Computed values

We ran PET-OMat-S (machine-learned potential) on a neutral vacant Zn site (Va_Zn) in ZnRh3Sr2 in #166 (24-atom cell, from the pure elements) and found that its defect formation energy is 1.98 eV. We ran DFT (PBEsol) on neutral Y on the Ru site (Y_Ru) in Ga2Ru2YC in #123 (24-atom cell, from the pure elements) and found that its defect formation energy is 2.10 eV. We ran SevenNet-0 (machine-learned potential) on neutral Ti on the Al site (Ti_Al) in Al2NbTi in #123 (32-atom cell, from the pure elements) and found that its defect formation energy is 0.83 eV. We ran DFT (PBEsol) on a neutral vacant Cu site (Va_Cu) (10-fold site) in CuMgAs in #156 (54-atom cell, from the pure elements) and found that its defect formation energy is -0.43 eV. When a neutral vacant Si site (Va_Si) (site 7 of 10) in Sn3GeSi10 in #160 (42-atom cell, from the pure elements) is calculated with HSE06 hybrid DFT (remark: doubtful: it includes the strain energy of another functional's geometry), the defect formation energy is 1.77 eV. When neutral C at an interstitial site (C_i) in GaCuPd6 in #123 (32-atom cell, from the pure elements) is calculated with DFT (PBEsol), the defect formation energy is 1.70 eV. We ran DFT (PBEsol) on a neutral vacant In site (Va_In) (9-fold site) in InNaSb in #1 (36-atom cell, from the pure elements) (remark: doubtful) and found that its defect formation energy is 0.97 eV. When a neutral vacant Pt site (Va_Pt) (site 3 of 4) in SnPt9Mg2 in #123 (24-atom cell, from the pure elements) is calculated with SCAN (remark: doubtful: it includes the strain energy of another functional's geometry), the defect formation energy is 2.39 eV. When a neutral Mg vacancy (4-fold site) in Mg3CdSn2O8 in C2/m (28-atom cell, from the pure elements) is calculated with DFT (PBEsol) (remark: doubtful), the defect formation energy is 8.09 eV. When neutral Sc on the In site (Sc_In) (site 3 of 4) in In7ScN8 in #12 (32-atom cell, from the pure elements) is calculated with DFT (PBEsol), the defect formation energy is -4.09 eV. When a neutral vacant Zn site (Va_Zn) in ZnV2N in #166 (28-atom cell, from the pure elements) is calculated with WC (remark: doubtful: it includes the strain energy of another functional's geometry), the defect formation energy is 2.43 eV. When a neutral vacant O site (Va_O) (5-fold site) in AgBa2SbO6 in #87 (50-atom cell, from the pure elements) is calculated with BEEF-vdW (remark: doubtful: it includes the strain energy of another functional's geometry), the defect formation energy is 1.38 eV.